First-principles data

We ran HSE06 on the (11-20) facet of NiCu5 in P-3m1 (film thickness 6.3 Å) (remark: doubtful) and found that its E_vac − EF is 4.29 eV.
We ran HSE06 on the (001) surface of CaRu4Sn6 in I-42m (9.8 Å film) and found that its electronic DOS in a window of about ±0.2 eV centered on the Fermi energy is 0.441 states/eV per atom.
When a neutral Sn antisite on the Y site (Sn(Y)) in YPd2Sn in P63/mmc (cell size N_atoms = 32) is calculated with r2SCAN, the electronic DOS in a window of about ±0.4 eV centered on the Fermi energy is 0.416 states/eV per atom.
We ran HSE06+D3(BJ) on a neutral Ti monovacancy (V(Ti)) in Hf2TiS2Se4 in P-3m1 (cell size N_atoms = 36) and found that its electronic DOS in a window of about ±0.4 eV centered on the Fermi energy is 0.241 states/eV per atom.
We ran BLYP on Ti2MoAu in P4/mmm and found that its electronic DOS in a window of about ±0.2 eV centered on the Fermi energy is 0.840 states/eV per atom and its mean Fermi speed is 3.400 10⁵ m/s.
When F substituting for O (4-fold site) in BaPr2CuO5 in P4/mbm (1 in 20) is calculated with r2SCAN, the electronic DOS in a window of about ±0.4 eV centered on the Fermi energy is 0.340 states/eV per atom, the spin polarisation in the vicinity of the Fermi level is 99.63 %, the total spin moment per cell is 13 Bohr magnetons and the largest atomic spin magnetic moment is 1.753 Bohr magnetons.
We ran HISS on the (001) facet of Ti2Fe3Pt4 in C2/m (film thickness 15.3 Å) and found that its computed Eg is 0.00 eV.
When MgNi2Al in Fm-3m is calculated with PET-OMat-S (machine-learned potential), the E_form is -0.42 eV atom⁻¹.
When a slab model of the (11-20) surface of LiCrSe2 (parent-cubic {110} orientation, thickness of about 7 Å, with replacement of the outermost lithium by sodium) is calculated with WC, the E_vac − EF is 3.96 eV.
When the (111) facet of Ti3Ga in Pm-3m (film thickness 9.2 Å) is calculated with SG4, the electronic DOS in a window of about ±0.2 eV centered on the Fermi energy is 1.517 states/eV per atom.
When I substituting for Te (I(Te)) (site 1 of 2) in YSc2In3Te6 in C2/m (1/18 substitution) is calculated with SG4, the ΔE_sub is 0.23 eV.
We ran mBEEF on Ba6MgPbO2 in Fm-3m and found that its average volume per atom is 34.3 A^3/atom.
When Ba2PtNi in R3m is calculated with HSE06, the net magnetization is 0.05 μ_B/atom.
When a neutral La monovacancy (V(La)) (site 2 of 2) in La3Y12Sc in P4/mmm (32-atom cell, μi = μi(pure element)) is calculated with r2SCAN, the E_f is 1.94 eV.
When Zr2PtPd5 in Pbam is calculated with r2SCAN, the cell length a is 5.673 Å, the unit cell dimension b is 11.35 Å and the c is 3.992 Å.
When Re substituting for In in In2Si2O7 in Fd-3m (1 in 8) is calculated with PBEsol, the ΔE_sub is 3.37 eV.
We ran LDA (VWN) on Te substituting for Sb (Te(Sb)) in B5As3Sb2 in C2 (1/6 substitution) and found that its computed max. energy gap near EF is 0.879 eV and its computed HOMO-LUMO energy gap ΔEHL is 0.000 eV.
We ran PBEsol on Rb substituting for Cs in CsCeCdSe3 in Cmcm (1 in 6) and found that its total spin moment per cell is 6 Bohr magnetons and its largest atomic spin magnetic moment is 0.970 Bohr magnetons.
We ran r2SCAN on Fe6PdNi5 in Cmmm and found that its polycrystalline longitudinal sound velocity is 5.850 km/s, its transverse sound velocity vt of the polycrystalline aggregate is 3.025 km/s and its Debye temperature (elastic) is 445.5 K.
We ran optB88-vdW on SrZnBiH in P3m1 and found that its computed direct band gap is 0.453 eV.
When Sc4IrRh3Pt4Zn4 in P-43m is calculated with PBEsol, the electronic DOS in a window of about ±0.4 eV centered on the Fermi energy is 0.409 states/eV per atom and the enthalpy of mixing ΔH_mix from the F-43m end members ScRhPtZn and ScIrPtZn is -0.218 meV atom⁻¹.
When AgFeI4 in I-4 is calculated with HSE06 (remark: not the ground state), the largest atomic spin magnetic moment is 3.803 Bohr magnetons.
When Ru substituting for Ta (Ru(Ta)) in rhombohedral double perovskite Ba2BiTaO6 (1/4 substitution) is calculated with r2SCAN+D3(BJ), the ΔE_sub is 7.23 eV.
We ran LDA on Sb substituting for Ge in Mg2Ir5B2Ge in P4/mbm (1 in 4) and found that its electronic DOS in a window of about ±0.4 eV centered on the Fermi energy is 0.198 states/eV per atom.
When a neutral O interstitial in PdAu3 in Pmm2 (32-atom cell, Au-rich) is calculated with PBEsol, the E_f is 1.62 eV.
When RbAlO2 in I-42d is calculated with rMS-RPBEl, the computed Eg is 4.65 eV.
We ran r2SCAN+D4 on a neutral S antisite on the Te site (S(Te)) (next to 2 Be) in Be2Hg2STe3 in Pmm2 (32-atom cell, μi = μi(pure element)) (remark: doubtful: it includes the strain energy of another functional's geometry) and found that its E_f is -0.60 eV.
When ScZrCu4Ga2 in P-6m2 is calculated with r2SCAN, the electronic DOS in a window of about ±0.4 eV centered on the Fermi energy is 0.418 states/eV per atom.
When RhNiCu2Al4 in Amm2 is calculated with r2SCAN, the cell length a is 2.960 Å, the unit cell dimension b is 5.869 Å and the c is 11.70 Å.
We ran PBEsol+D3(BJ) on As on a lattice site (As(Au)) in face-centered cubic Au (1/27 substitution) and found that its electronic DOS in a window of about ±0.4 eV centered on the Fermi energy is 0.284 states/eV per atom.
We ran r2SCAN on Ba3Al2GeSi in Imm2 and found that its average volume per atom is 31.9 A^3/atom.
When the (110) surface of TaMo2Si6 in C2/m (8.5 Å film) is calculated with HSE06, the computed Eg is 0.00 eV.